First-principles data

formula; symmetry; system; method; remark; result
Ge3 Hf1 N8 Si2; R3m, #160; neutral vacancy on the silicon sublattice (V_Si) (6-fold site), 28-atom cell, from the pure elements; GGA-PBEsol; doubtful; energy of formation 9.79 eV
MgSc2Zn; P4mm; (110) surface, 11.1 Å film; GGA-PBEsol; -; workfunction 3.40 eV
Co2 Ni1; -; film, in (001) orientation,, about 10 Å thick ({100} on the underlying cubic axes), with Rh for the outermost Co; HSEsol; -; net magnetization 1.41 Bohr magnetons per atom
Br6 Cd1 Cs1 Sc1; P312, #149; -; HSE; -; "unit-cell parameter a 7.106 Å; lattice parameter c 8.161 Å"
Au4 Bi2 Ge1; P2_1/m, #11; -; WC; doubtful: it includes the strain energy of another functional's geometry; ΔEf 0.08 eV atom⁻¹
TiNbSb; I4mm; (100) surface, 5.3 Å film; GGA-PBEsol; -; surface energy γ 1.97 J/m^2
Al1 Nb1 Pd2; P4/mmm, #123; neutral niobium-on-palladium antisite (Nb_Pd), 32-atom cell, from the pure elements; PET-MAD-S 1.6 (machine-learned potential); -; energy of formation 1.62 eV
InAl2GaP3As; Pm; -; HSE12; doubtful: it includes the strain energy of another functional's geometry; excess enthalpy over a mechanical mixture of Pm InGa3P3As and Pm InAl3P3As -2.075 meV atom⁻¹